Within HSE06+TS (on r²SCAN+D3's structures), CdI2-type SiS2 [P-3m1] (scheme: MBD, parts: layers) is found to have a HSE06+TS exfoliation energy of 20.7 meV/Å².
ZrP2O6F2 [P-3m1] (scheme: MBD-FI, parts: layers) was studied in HSE06+TS (on r²SCAN+D3's structures), where its HSE06+TS exfoliation energy equals 18.7 meV/Å².